When orthorhombic Cu5 Ru1 Ti6 in Cmm2 is calculated with DFT (LDA) (remark: doubtful: it includes the strain energy of another functional's geometry), the formation energy is -0.14 eV per atom.
We ran DFT-PBEsol on the (001) surface of orthorhombic F6 Hg1 Pb2 in Immm (thickness t = 12.2 Å) and found that its electron affinity is 3.46 eV.